DFT results

compound & method & remark & valence offset (film less substrate) [eV] & conduction offset (film less substrate) [eV] \\
\hline
CdTe (110)/cubic BN (110) & r2SCAN+rVV10 with HSE06 band edges & - & 2.40 & -2.10 \\
AlGaAs$_2$ (112) [zincblende (110)]/Si$_3$Ge (112) [diamond structure (110)] & r2SCAN+rVV10 with dielectric-dependent hybrid r2SCAN band edges & not checked against measurements & -0.53 & 0.53 \\
YNiBi (110)/LiZnP (110) & r2SCAN+rVV10 with HSE06 band edges & - & 0.81 & -0.82 \\
AlInP$_2$ (100) [zincblende (110)]/InGaAs$_2$ (112) [zincblende (110)], lattice match 3 & r2SCAN+rVV10 & not checked against measurements & -0.74 & 0.83 \\
SnSe (100) [Pnma]/ThSe$_2$ (101) & r2SCAN+rVV10 with HSE06 band edges & - & 0.74 & 0.67 \\
BaZrO$_3$ (100)/InGaO$_3$ (11$\bar{2}$0) & r2SCAN+rVV10 with HSE06 band edges & - & -0.42 & 0.96 \\
BaZnF$_4$ (010)/PdS$_2$ (001) & r2SCAN+rVV10 with HSE06 band edges & - & -3.80 & 2.46 \\
ZnGeAs$_2$ (100)/AlP (100), lattice match 2 & r2SCAN+rVV10 & not checked against measurements & 1.07 & -0.21 \\
F-43m AlAs(110) on I-42d AgInS2(110) & r2SCAN+rVV10 with HSE06 band edges & not checked against measurements & 0.50 & 1.03 \\
La$_2$Hf$_2$O$_7$ (110)/InAs (110) & r2SCAN+rVV10 with HSE06 band edges & - & -2.37 & 3.24 \\
ZrSiO$_4$ (100)/cubic CdSe (110) & r2SCAN+rVV10 with HSE06 band edges & - & -2.79 & 2.31 \\
I-42d CuInS2(101) on I-42d CuAlSe2(101) & r2SCAN+rVV10 & not checked against measurements & 0.01 & -1.16 \\